Mg2NiO3 (Immm), -0.5% uniaxial strain along [100]
functional: DFT-PBEsol
net moment: 0.0 μB/atom

MgCd2HgSe4 (I-42m)
functional: DFT-PBEsol
volume: 28 Å³/atom